C<sub>30</sub>H<sub>24</sub>N<sub>10</sub>O<sub>2</sub> (P-1)
functional: r2SCAN+rVV10
volume: 9.4 Å^3/atom

Pd<sub>6</sub>Cu<sub>5</sub>P (Immm)
functional: DFT (r2SCAN)
Bader partial charge averaged over Pd sites: -0.20 e
Bader partial charge averaged over Cu sites: 0.23 e
Bader partial charge averaged over P sites: 0.08 e